Computed values

When SrZn2As2 (P-3m1) is calculated with PET-OMAD-S (machine-learned potential), the Voigt–Reuss–Hill shear modulus is 34.75 GPa, the E_VRH is 86.79 GPa, the elastic tensor component C11 is 116.1 GPa, the elastic tensor component C12 is 30.01 GPa, the elastic tensor component C13 is 32.67 GPa and the elastic tensor component C33 is 96.69 GPa.